DFT results

With vdW-DF3-opt2, we obtain for Ir2LaP2Sr (P-3m1, #164) a ΔHf of -1.02 eV per atom. With vdW-DF3-opt1, we obtain for ClCs2KO (P4/mmm, #123) a minimum optical phonon frequency ω_min at the Γ point (imaginary modes negative) of -53.77 1/cm.